YPO₄ (yttrium phosphate) (space group P-4m2, No. 115)
functional: r2SCAN
density: 3.20 g/cm³
energy above competing phases: 194 meV/atom
cohesive energy: 6.25 eV/atom
experiment: YPO4 (xenotime (zircon type), I41/amd): density = 4.307 g/cm³ (299 K, X-ray diffraction)